First-principles data

Calculations on an In_Ti center in TiAlN2 [I41/amd, no. 141] (ordered phase of the alloy) with RPBE on r²SCAN geometries (remark: not checked against measurements) yield a defect formation energy of dissolved In, chemical potentials fixed by bulk In and bulk Ti of 5.39 eV.
Calculations on dissolved Mg in molybdenum phosphide [P-6m2, no. 187] (chemical-potential range limited by precipitation of the pure elements or by vacancies forming spontaneously, without other compounds as competing phases) with PBEsol on r²SCAN geometries (remark: the same calculation in r2SCAN missed its lab check; this route is in doubt) yield an equilibrium activation energy for diffusion by the Mo vacancy mechanism, relative to its most stable site (Mo-rich limit) of 6.31 eV and a P-rich equilibrium activation enthalpy of diffusion via V_Mo, with its most stable site as the zero of energy of 4.79 eV.
Calculations on the second transition state in the aqueous cleavage of the In-O bond of In(OH)2(H2O)-OZn(OH)(H2O)2 (a cluster model of an oxide of In, Ga, Zn or Sn, such as IGZO or ITO) by HF with H3O⁺ (3 further explicit waters, etchant at 1 mol/L, its parts already together, a path on which the metal first binds the new group; at this point: In-O breaks and H transfer) with ωB97M-V/SMD//B3LYP-D4 yield a WBI(In–O_leaving) of 0.15, an intrinsic atomic orbital (IAO) charge on the In center of 1.61 e and a net atomic charge of the leaving O from IAO population analysis of -0.89 e.
Calculations on Sc diffusion via vacancies in hafnium carbide [Fm-3m, no. 225] (on the Hf sublattice, in a pair with one Hf vacancy) with r²SCAN yield a net Bader charge of the Sc atom in the transition state of 1.71 e, a μ(Sc) at the transition state of 0 μ_B, a relaxation volume at the saddle point of 4.7 Å^3 and a d_min(Sc-C) at the TS of 2.11 angstrom.
Calculations on Zn2SnO4 (P4122) with 6.25% of the Zn sites occupied by W (1.5×10²¹ cm⁻³) (periodically repeated neutral dopants, site with 6 O neighbors and point symmetry 2, r2SCAN lattice constants of the pristine host, no SOC) with HSE06 on r²SCAN geometries (remark: not checked against measurements; one dopant per cell can't show mixed charge states) yield a number of conduction electrons per impurity atom of 1.
Calculations on a Co atom (in C2CoNO3; bonded to N and 2 C, and to O of the surface) of the adsorbed product of the step Co(CO)3(NO) → Co(CO)2(NO)* + CO on OH-terminated α-cristobalite SiO2(101) bearing 4.9 single Si–OH groups per square nanometer (coverage = 0.61/nm2) with r²SCAN+rVV10 (remark: the product may have lower forms) yield an internuclear distance of the cobalt-nitrogen bond of 1.62 angstrom, a length of the shortest cobalt–carbon bond of 1.76 angstrom, a Co-C bond length (max) of 1.77 angstrom, a d(Co–O_surf) of 2.09 angstrom and a height relative to the topmost heavy atom of the surface before adsorption of 1.3 angstrom.
With r²SCAN+rVV10 with spin–orbit coupling, we obtain for an adatom of Ti on free-standing monolayer WSe2 (2H) under 2% biaxial compression (remark: the same atoms are lower as another defect; such values missed their lab check) a transition level ε(+/0) measured from the VBM of 0.67 eV, a transition level ε(+/0) measured down from the CBM of 0.76 eV, a vacuum-aligned ε(+1/0) of -4.36 eV, a transition level ε(0/−) measured from the VBM of 1.72 eV, a transition level ε(0/−) measured down from the CBM of -0.30 eV and a vacuum-aligned ε(0/-1) of -3.30 eV.
With r²SCAN, we obtain for the N_O-Si_La associate in hexagonal lanthana (net charge +3, oxygen site of coordination number 4, defect symmetry C1) a bond length r(N–O) in the defect centre of 1.370 angstrom, a ⟨d(Si–O)⟩ over 3 O neighbors of the defect Si of 1.637 angstrom and a total spin magnetic moment of 1 μ_B.
With LAK on r²SCAN geometries, we obtain for an O atom (bonded to 1 Ga and 2 Zn; 2.52 Å from the defect) at interstitial H (charge -1; as a hydroxyl; nearest metals Zn at 2.3 Å, Zn at 2.4 Å, Ga at 2.5 Å, Ga at 2.6 Å and Zn at 2.7 Å) in amorphous In-Ga-Zn oxide (In:Ga:Zn = 2:3:1) (remark: such values missed their lab check; a learned potential made the glass; metals trap two of the electrons, and in HSE06 such forms are almost never as stable as charge +1) an electric quadrupole coupling constant C_Q of the O-17 nucleus of 5.04 MHz.
With r²SCAN+rVV10, we obtain for the reaction Si-Si + H2 → Si-H + H-Si of one molecule with one Si-Si bond in amorphous silicon nitride with excess silicon and 13 at.% incorporated H (SiN:H, simulated as Si52N56H16) (at one 2.26 Å bond picked for a low transition state, with the attacked Si bonded to 3 N and 1 Si, and the leaving Si to 3 N and 1 Si at angles of 96°, 109° and 122° to the bond, in the product) (remark: the glass is a bond-switching model) a Si···Si separation between the attacked centre and the departing atom of 3.27 angstrom, a distance from the molecule-derived attacking H to the attacked Si site of 1.48 angstrom, a H–H separation between the attacking and transferring atoms of the molecule of 3.36 angstrom and a distance between the leaving Si and the transferred H of 1.41 angstrom.
With DD-r²SCAN, we obtain for Pd on In's site in zinc-blende InP [F-43m] (in its lowest form at each charge) (remark: the spin is unsure) a defect relaxation volume for q = 0 of -12.0 Å^3, a dE_f/dε for biaxial strain in the (001) plane, tension positive, q = 0 of 48 meV/% and a strain derivative of the defect formation energy under uniaxial tension along [110], charge state 0 of 24 meV/%.
With r²SCAN, we obtain for an H atom (neighbours Zn at 1.66 Å (which has 3 O), Ga at 1.71 Å (3 O); nearest O at 2.44 and 2.48 Å) at an O vacancy with one H 2.4 Å away (charge -1; as H on metal; the missing O was bonded to 3 In and 1 Ga; the metals nearest to the vacant site are Ga at 1.4 Å, In at 1.9 Å, In at 2.1 Å, In at 2.5 Å and Ga at 3.4 Å) in amorphous InGaZnO4 (remark: such values missed their lab check, which had only other elements; a learned potential made the glass; it may ionize in a larger cell; metals trap two of the electrons, and in HSE06 such forms are almost never as stable as charge +1) a ²H quadrupole coupling constant C_Q of 0.088 MHz and an EFG tensor asymmetry of 0.05.